Simulation summary

compound, symmetry, system, method, remark, result
CdSnTe2, R-3m, "(11-20) surface, 6.7 Å film", DFT-LDA, -, DOS within ~0.2 eV of EF 0.371 states/eV per atom
rhombohedral HfNbCN, "R3m, #160", -, DFT (PBE), -, DOS within ~0.2 eV of EF 0.340 states/eV per atom; mean Fermi velocity ⟨vF⟩ 6.491 10⁵ m/s
L12 LaSn3, Pm-3m, "(111) surface, 11.1 Å film", DFT (PBE), doubtful, DOS within ~0.2 eV of EF 0.475 states/eV per atom
(001) orthorhombic VW2Si6 surface, "Fmmm, #69", 6.8 Å film, WC, -, DOS within ~0.2 eV of EF 0.734 states/eV per atom
(110) tetragonal PtNiGeSi surface, "P4mm, #99", 4.7 Å film, DFT (PBE), -, DOS within ~0.2 eV of EF 0.307 states/eV per atom
trigonal CuSi2P3, "P3m1, #156", -, RPBE+D3, -, DOS within ~0.2 eV of EF 0.347 states/eV per atom
Re2AlB2, Cmmm, "(110) surface, 5.8 Å film", DFT (PBE), -, DOS within ~0.2 eV of EF 0.783 states/eV per atom
hexagonal FeRu3, "P63/mmc, #194", -, DFT-LDA, -, DOS within ~0.2 eV of EF 0.867 states/eV per atom
(11-20) hexagonal MoRuN2 surface, "P63/mmc, #194", 5.8 Å film, DFT (PBE), -, DOS within ~0.2 eV of EF 0.627 states/eV per atom
ZnSnCTe, R3m, -, DFT (PBEsol), -, DOS within ~0.2 eV of EF 0.128 states/eV per atom
Ni3S2, -, "thin (10-11)-oriented layer, about 12 Å thick, with Ga for the outermost Ni", AM05, -, DOS within ~0.2 eV of EF 0.455 states/eV per atom
C54 TiGe2, Fddd, "(010) surface, 6.4 Å film", r2SCAN+rVV10, -, DOS within ~0.2 eV of EF 0.455 states/eV per atom
NbSi2, -, "thin (0001)-oriented layer, about 9 Å thick, with Mo for the outermost Nb", DFT (PBE), -, DOS within ~0.2 eV of EF 0.642 states/eV per atom
(110) rock-salt ScP surface, "Fm-3m, #225", 11.3 Å film, DFT-LDA, -, DOS within ~0.2 eV of EF 0.241 states/eV per atom
TaNbCN, R3m, -, optB88-vdW, -, DOS within ~0.2 eV of EF 0.290 states/eV per atom; mean Fermi velocity ⟨vF⟩ 7.790 10⁵ m/s
trigonal VS2, "P-3m1, #164", -, LDA (VWN), -, DOS within ~0.2 eV of EF 0.679 states/eV per atom; mean Fermi velocity ⟨vF⟩ 3.458 10⁵ m/s
(111) Au surface, -, 21.2 Å film, PBEsol+D3(BJ), -, DOS within ~0.2 eV of EF 0.298 states/eV per atom
(11-20) hexagonal Sb2InP3 surface, "P-6m2, #187", 9.2 Å film, PBE+D3(BJ), -, DOS within ~0.2 eV of EF 0.313 states/eV per atom
CoNiSi4, P4/mmm, "(101) surface, 6.2 Å film", revPBE, "doubtful: the k-mesh, or the interpolation on it, may be too coarse", DOS within ~0.2 eV of EF 0.222 states/eV per atom
Ni, -, "thin (001)-oriented layer, about 9 Å thick", DFT (PBEsol), -, DOS within ~0.2 eV of EF 1.674 states/eV per atom; spin polarization near EF -79.36 %; highest spin magnetic moment among all atomic sites 0.768 μ_B
(10-10) hexagonal TaGeC2 surface, "P63mc, #186", 5.6 Å film, r2SCAN+rVV10, -, DOS within ~0.2 eV of EF 0.206 states/eV per atom
MnFeNi, P3m1, "(11-20) surface, 3.7 Å film", DFT (PBE), doubtful, DOS within ~0.2 eV of EF 1.720 states/eV per atom
tetragonal Cr3MnGaAl, "P4mm, #99", -, DFT-LDA, -, DOS within ~0.2 eV of EF 0.693 states/eV per atom
TiAu4, I4/m, -, DFT-LDA, doubtful, DOS within ~0.2 eV of EF 0.482 states/eV per atom
W3Ge2Si4, Fmm2, "(010) surface, 13.9 Å film", DFT (PBEsol), -, DOS within ~0.2 eV of EF 0.537 states/eV per atom
orthorhombic ordered PdGe0.5Si0.5, "Pmn21, #31", -, DFT (PBE), -, DOS within ~0.2 eV of EF 0.285 states/eV per atom
(110) orthorhombic NiRhCuAl surface, "Pmm2, #25", 4.3 Å film, DFT (PBEsol), -, DOS within ~0.2 eV of EF 1.006 states/eV per atom
PdCd3, -, "(111) film, about 7 Å thick, with Ag for the outermost Cd", DFT (PBEsol), doubtful, DOS within ~0.2 eV of EF 0.535 states/eV per atom
CoNiCu, Imm2, "(010) surface, 8.8 Å film", revPBE, -, DOS within ~0.2 eV of EF 1.148 states/eV per atom; spin polarization near EF -75.03 %; highest spin magnetic moment among all atomic sites 1.907 μ_B
(100) MnP-type NiGe surface, -, 5.3 Å film, DFT-LDA, -, DOS within ~0.2 eV of EF 0.526 states/eV per atom
Au2In3Sn, R3m, "(11-20) surface, 9.3 Å film", DFT (PBEsol), -, DOS within ~0.2 eV of EF 0.470 states/eV per atom
tetragonal Ru2PtCoAl2, "P4mm, #99", -, r2SCAN meta-GGA, -, DOS within ~0.2 eV of EF 0.517 states/eV per atom; spin polarization near EF -15.85 %; highest spin magnetic moment among all atomic sites 1.807 μ_B